DFT results

[PBEsol] Zn2SeTe (P3m1): directional harmonic mean hole mass ⟨1/m_h*⟩⁻¹ = 0.209 m_0, Hill-averaged shear modulus G_H = 25.45 GPa, Young's modulus (Voigt–Reuss–Hill average) = 66.39 GPa, c11 = 92.30 GPa, c12 = 41.80 GPa, c13 = 32.33 GPa
[LAK] ordered ZnS0.5Te0.5 (P-4m2): directional harmonic mean hole mass ⟨1/m_h*⟩⁻¹ = 0.314 m_0
[PBE] CsCl-type CsBr (remark: doubtful): directional harmonic mean hole mass ⟨1/m_h*⟩⁻¹ = 1.409 m_0
[PBE] ordered BaTe0.5Se0.5 (P4/mmm), 1/1 SL: directional harmonic mean hole mass ⟨1/m_h*⟩⁻¹ = 0.409 m_0
[r2SCAN+D3(BJ)] Mo4S4Se3Te (Pm): directional harmonic mean hole mass ⟨1/m_h*⟩⁻¹ = 0.926 m_0
[LDA] B2AsSb (R3m): directional harmonic mean hole mass ⟨1/m_h*⟩⁻¹ = 0.228 m_0
[r2SCAN] ordered Cs0.5Rb0.5Br (P4/mmm), 2/2 SL (remark: doubtful): directional harmonic mean hole mass ⟨1/m_h*⟩⁻¹ = 1.478 m_0
[PBEsol] CdZnSSe (P3m1): directional harmonic mean hole mass ⟨1/m_h*⟩⁻¹ = 0.267 m_0
[LAK] AlScBi2O6 (R3), 1/1 SL (remark: doubtful): directional harmonic mean hole mass ⟨1/m_h*⟩⁻¹ = 2.005 m_0
[LDA] In2Al2AsP2Sb (Pm): directional harmonic mean hole mass ⟨1/m_h*⟩⁻¹ = 0.135 m_0
[r2SCAN] LaGaO3 (Pm-3m) (remark: doubtful): directional harmonic mean hole mass ⟨1/m_h*⟩⁻¹ = 0.915 m_0
[PBE] Cs4PdPtC4 (P-3m1), 2 + 2 superlattice (remark: doubtful): directional harmonic mean hole mass ⟨1/m_h*⟩⁻¹ = 0.519 m_0
[PBE] ordered NaSbS1.5Te0.5 (Cm) (remark: doubtful): directional harmonic mean hole mass ⟨1/m_h*⟩⁻¹ = 0.667 m_0
[rVV10] ordered PbS0.5Se0.5 (Pmn21) (remark: doubtful): directional harmonic mean hole mass ⟨1/m_h*⟩⁻¹ = 0.142 m_0
[vdW-DF-cx] CsNiCl3-type CdCsBr3 (remark: doubtful): directional harmonic mean hole mass ⟨1/m_h*⟩⁻¹ = 0.975 m_0
[r2SCAN] marcasite-type OsAs2: directional harmonic mean hole mass ⟨1/m_h*⟩⁻¹ = 1.075 m_0
[PBEsol] WSeS (P-6m2), 2/2 SL: directional harmonic mean hole mass ⟨1/m_h*⟩⁻¹ = 0.707 m_0
[r2SCAN] ZnGeAsP (I212121), 1 + 1 superlattice: directional harmonic mean hole mass ⟨1/m_h*⟩⁻¹ = 0.161 m_0
[r2SCAN] Zr2LaCsO6 (Amm2): directional harmonic mean hole mass ⟨1/m_h*⟩⁻¹ = 1.408 m_0
[PBE] YLaH2O4 (P-1), 2/2 SL: directional harmonic mean hole mass ⟨1/m_h*⟩⁻¹ = 2.337 m_0
[PBEsol] ScYO3 (P3m1), 1/1 SL: directional harmonic mean hole mass ⟨1/m_h*⟩⁻¹ = 0.871 m_0
[revPBE] Al2AsBi (P-4m2) (remark: doubtful: the gap is so narrow that the bands may be inverted): directional harmonic mean hole mass ⟨1/m_h*⟩⁻¹ = 0.080 m_0
[mBJ] ordered Mg0.5Zn0.25Cd0.25Te (P-4m2), 1/1 SL: directional harmonic mean hole mass ⟨1/m_h*⟩⁻¹ = 0.428 m_0
[PBE] hexagonal GaInO3 (P63/mmc): directional harmonic mean hole mass ⟨1/m_h*⟩⁻¹ = 1.562 m_0